Computed values

Formula; Symmetry; Case; Theory; Remark; Result
pristine Ru(0001) slab; -; "band of the rock of CH3 bonded to N (mixed with the antisymmetric N-C stretch of CH3 bonded to N; the 3rd highest in wavenumber of 3 such; 2 modes per cell) at the reacting site before the step NMe2* + H* → HNMe2 (earlier: HNMe2 dissociates at a bond to H), 1.0 nm² supercell"; rev-vdW-DF2; such values missed their lab check in r2SCAN+rVV10; intensity-weighted average harmonic wavenumber 1021 1/cm
ZnTe; F-43m; N on Te's site next to a vacancy of Te, charge +1, Cs symmetry, local vibrational mode: the 5th highest of 6 found about its light atoms, mostly of atoms other than the defect's N, in a phonon gap; DFT-r2SCAN; "its lab check passed, but had no case like this; the structure may be metastable in r2SCAN; further local modes may be missing"; "harmonic frequency 153 1/cm; harmonic vibrational frequency with the defect's ¹⁴N replaced by ¹⁵N 153 1/cm"
Ir(111) + 1/4 ML O (fcc hollows, 2×2); -; band of the antisymmetric C-H stretch of CH2 bonded to C and Ir (one mode per cell) at the reacting site after the step Ru(EtCp)2 → C14H17Ru* + H* (Ru(EtCp)2 dissociates at a C-H bond of an ethyl's CH3), 1.0 nm² supercell; DFT-PBEsol; "such values missed their lab check in r2SCAN+rVV10; the product may have lower forms"; harmonic vibrational frequency 2998 1/cm
amorphous InGaZnO4 surface carrying 6.9 × 10¹⁴ OH/cm²; -; band of the Ga-O stretch of OH bonded to Ga (one mode per cell) at the reacting site before the step O-SiH3* + H2O → O-SiH2(OH)* + H2 (earlier: SiH3(NiPr2) binds at O-H and loses NiPr2 as HNiPr2), 1.2 nm² supercell; r²SCAN+rVV10; "such values missed their lab check in r2SCAN+rVV10; one small patch, and a learned potential made the glass"; harmonic vibrational frequency 621 1/cm
pristine W(110) slab; -; "band of the umbrella of CH3 bonded to C (mixed with the scissor of CH2 bonded to C and Ru; C-C stretch of CH2 bonded to C and Ru; the lower in wavenumber of 2 such; one mode per cell) at the reacting site after the step Ru(dmbd)(CO)3 → Ru(dmbd)(CO)2* + CO* (dmbd = 2,3-dimethylbutadiene), 1.1 nm² supercell"; rev-vdW-DF2; "such values missed their lab check in r2SCAN+rVV10; the product may have lower forms"; harmonic vibrational frequency 1324 1/cm
hydroxylated α-cristobalite SiO2(101) (single silanols, 4.9 OH/nm²); -; "band of the wag of NH2 bonded to Hf and N (mixed with the bend of OH bonded to Hf and Si; one mode per cell) at the reacting site after the step O-HfCl3* + N2H4 → O-HfCl2(NHNH2)* + HCl (earlier: HfCl4 binds at O-H and loses Cl as HCl), 1.6 nm² supercell"; DFT-PBEsol; "such values missed their lab check in r2SCAN+rVV10; another conformer than in r2SCAN+rVV10; the product may have lower forms"; harmonic vibrational frequency 1043 1/cm
2H-tungsten disulfide; -; substitutional C impurity at the S site complexed with a W-site vacancy, 2H polytype, at the measured lattice, charge -2, C1 symmetry, local vibrational mode: the highest of 4; DFT-HSE06; -; harmonic frequency 817 1/cm
3C-SiC; F-43m; interstitial Si, 3C polytype, charge 0, C2v symmetry, local vibrational mode: the highest of 4, mainly a stretch of C-Si; PBEsol at r²SCAN's lattice; may lie within the host's longitudinal optical band; harmonic frequency 999 1/cm
InP (indium phosphide); -; substitutional Be impurity at the In site complexed with a substitutional O impurity at the P site, charge 0, C3v symmetry, local vibrational mode: the 5th highest of 8, mostly of atoms other than the defect's Be and O, 2-fold degenerate, in a phonon gap; DFT-r2SCAN; its lab check passed, but had no case like this; harmonic frequency 279 1/cm
wurtzite AlN; P63mc; Sc on Al's site next to interstitial N, charge -3, Cs symmetry, local vibrational mode: the 3rd highest of 3, mostly of atoms other than the defect's N; PBEsol at r²SCAN's lattice; -; vibrational wavenumber in the harmonic approximation using a cell with 72 sites and a single k point 1012 1/cm
amorphous Si3N4 surface carrying 4.3 × 10¹⁴ NH2/cm² and 4.3 × 10¹⁴ NH/cm²; -; band of the antisymmetric N-H stretch of weakly hydrogen-bonded NH2 bonded to Si (one mode per cell) at the reacting site after the step N-H* + Hf(NMe2)4 → N-Hf(NMe2)3* + HNMe2, 1.2 nm² supercell; r²SCAN+rVV10; "such values missed their lab check in r2SCAN+rVV10; one small patch, and a learned potential made the glass; the product may have lower forms"; "harmonic vibrational frequency 3554 1/cm; harmonic freq. (deuterated, H → D) 2618 1/cm"
GaN (gallium nitride); -; substitutional Sc impurity at the Ga site complexed with a substitutional Si impurity at the Ga site, charge +1, C1 symmetry, local vibrational mode: the highest of 7, mainly a stretch of N-Si; DFT-r2SCAN; -; "harmonic frequency 813 1/cm; harmonic frequency with the defect's ²⁸Si replaced by ³⁰Si 808 1/cm; harmonic wavenumber after ¹⁴N → ¹⁵N isotope substitution at an N site 1.75 Å from the defect Si atom 795 1/cm"
cubic Y2O3; Ia-3; Al on Y's site next to a vacancy of O, charge +2, C1 symmetry, local vibrational mode: the 3rd highest of 3; HSE06 at r²SCAN's lattice; "its lab check passed, but had no case like this; the structure may be metastable in r2SCAN; may lie within the host's longitudinal optical band"; harmonic frequency 639 1/cm
clean Si(111)-2 × 2 bearing adatoms; -; band of the bend of SiH bonded to three Si (2 modes per cell) at the reacting site after the step AsH3(g) → AsH2* + H* (at an adatom and the nearest rest atom (bare Si and bare Si)), 1.5 nm² supercell; r²SCAN+rVV10; the product may have lower forms; "intensity-weighted average harmonic wavenumber 628 1/cm; harmonic freq. (deuterated, H → D) 468 1/cm"
CuAu-type InGaAs2; -; substitutional Be impurity at the Ga site complexed with an As-site vacancy, In and Ga in alternate (001) planes (the real alloy is mostly random), charge +2, Cs symmetry, local vibrational mode: the 2nd highest of 3; HSE06 at r²SCAN's lattice; -; vibrational wavenumber in the harmonic approximation using a cell with 64 sites and a single k point 534 1/cm
OH-covered monoclinic HfO2(-111) (2.3 terminal OH nm⁻², 2.3 bridging OH nm⁻²); -; "band of the Al-C stretch of CH3 bonded to Al (mixed with the skeletal bend at Al bonded to two C and two O; rock of CH3 bonded to Al; one mode per cell) at the reacting site after the step O-H* + AlMe3 → O-AlMe2* + CH4, 1.3 nm² supercell"; r²SCAN+rVV10; "such values missed their lab check in r2SCAN+rVV10; the product may have lower forms"; "harmonic vibrational frequency 672 1/cm; harmonic freq. (deuterated, H → D) 626 1/cm"
H2S/zb-ZnS(110) (one molecule per top-layer Zn, 1/3 dissociated into SH and H); -; band of the symmetric C-H stretch of CH3 bonded to Si (3 modes per cell) at the reacting site after the step S-H* + SiMe3(NMe2) → S-SiMe3* + HNMe2, 1.2 nm² supercell; DFT-PBEsol; the product may have lower forms; intensity-weighted average harmonic wavenumber 2945 1/cm
hafnon (hafnium silicate); -; substitutional P impurity at the Si site complexed with a substitutional Ti impurity at the Hf site, charge +1, C2v symmetry, local vibrational mode: the only one; HSE06 at r²SCAN's lattice; "its lab check passed, but had no case like this; may lie within the host's longitudinal optical band"; harmonic frequency 1143 1/cm
wurtzite beryllium oxide; P63mc; substitutional B impurity at the Be site complexed with a H interstitial defect, charge 0, Cs symmetry, local vibrational mode: the 2nd highest of 3, a bend or wag of H across its bond to B; RPBE at r²SCAN's lattice; -; harmonic frequency 1798 1/cm
hydroxyl-covered (0001) face of alpha-Al2O3 with 15.3 bridged OH groups/nm²; -; band of the antisymmetric C-H stretch of CH3 bonded to Si (6 modes per cell) at the reacting site before the step O-SiMe3* + AlMe3 → O-AlMe2* + SiMe4 (earlier: SiMe3(NMe2) binds at O-H and loses NMe2 as HNMe2), 1.4 nm² supercell; rev-vdW-DF2; such values missed their lab check in r2SCAN+rVV10; intensity-weighted average harmonic wavenumber 2997 1/cm
pristine Ag(111) slab; -; "band of the rock of CH3 bonded to N (the 2nd highest in wavenumber of 3 such; 2 modes per cell) at the reacting site after the step SiMe3(NMe2) → SiMe3* + NMe2*, 1.2 nm² supercell"; r²SCAN+rVV10; "such values missed their lab check in r2SCAN+rVV10; the product may have lower forms"; "intensity-weighted average harmonic wavenumber 1104 1/cm; harmonic freq. (deuterated, H → D) 871 1/cm"
Mo(110), with half a layer of O in threefold hollows (2×1); -; band of the symmetric N-H stretch of weakly hydrogen-bonded NH2 bonded to two Mo (one mode per cell) at the reacting site after the step NH3 → NH2* + H* (NH3 dissociates at a bond to H), 1.1 nm² cell; rev-vdW-DF2; "such values missed their lab check in r2SCAN+rVV10; the product may have lower forms"; harmonic vibrational frequency 3271 1/cm
cuprite (cuprous oxide); -; substitutional N impurity at the O site complexed with an O-site vacancy, charge 0, Cs but nearly C2v symmetry, local vibrational mode: the highest of 3; PBEsol at r²SCAN's lattice; its lab check passed, but had no case like this; harmonic frequency 695 1/cm
zircon (ZrSiO4); -; H interstitial defect, charge -1, C2h symmetry, local vibrational mode: the 2nd highest of 2, a bend or wag of H across its bonds to Si and Si; PBEsol at r²SCAN's lattice; -; harmonic frequency 1343 1/cm